First-principles data

orthorhombic Eu1 Lu2 O4 in Pnma
functional: r²SCAN
electron band mass: 0.75 m₀

tetragonal Ca1 Cu2 O20 Si8 in P-421c
functional: r²SCAN
electron band mass: 40.00 m₀

NaMg3AlMo5O20 in P-1
functional: r²SCAN
electron band mass: 29.00 m₀

tetragonal Li2 Ra1 S4 Si1 in I-42m
functional: r²SCAN
electron band mass: 0.46 m₀